First-principles data

spinel zirconium(IV) nitride / r2SCAN / energy relative to the I-43d structure: -18.01 meV/atom